Calculations on monoclinic TlInO2(OH)2 (Pm) with r²SCAN yield a modulus of elasticity in shear of 49 GPa and a tensile modulus of 130 GPa.

Calculations on orthorhombic ScTi3V4Mo4B8C4 (Amm2) with GGA-PBEsol yield a modulus of elasticity in shear of 182 GPa and a tensile modulus of 448 GPa.

With r²SCAN, we obtain for NaSi5N7 (P63mc) a modulus of elasticity in shear of 152 GPa and a tensile modulus of 374 GPa.

Calculations on PbSn3O8 (P2/m) with r²SCAN yield a modulus of elasticity in shear of 84 GPa and a tensile modulus of 219 GPa.

Calculations on trigonal MgHf6B8C3 (P-3m1) with r²SCAN+rVV10 yield a modulus of elasticity in shear of 186 GPa and a tensile modulus of 436 GPa.

With r²SCAN, we obtain for orthorhombic ScTi3V4W4B8C4 (Pmm2) a modulus of elasticity in shear of 197 GPa and a tensile modulus of 479 GPa.

Calculations on YGa2 (P6/mmm) with r²SCAN yield a modulus of elasticity in shear of 63 GPa and a tensile modulus of 151 GPa.

With r²SCAN, we obtain for Ba3TiO4(O2) (R3c) a modulus of elasticity in shear of 18 GPa and a tensile modulus of 49 GPa.